Compound & System & Theory & Remark & +1/0 trap level above the valence band edge of 4H-SiC [eV] & (+1/0) level below E_C of 4H-SiC [eV] & (+1/0) charge transition level above the a-SiO2 VBM [eV] & Separation between the amorphous SiO2 conduction-band edge and the +1/0 trap level, E_C − E_t [eV] \\
\hline
interstitial H near the interface of nitrided SiO2 on the polar faces of 4H-SiC & 3.5 Å into the amorphous SiO2 from interface 1, the Si face, (0001), of 4H-SiC against nitrided SiO2, bonded to 1 C at charge +1, bonded to 1 Si at charge -1 & DFT-HSE06 & one site in one model; one charge is only metastable; its depth differs with its charge; this method missed its lab check & 4.48 & -1.34 & 7.00 & 0.47 \\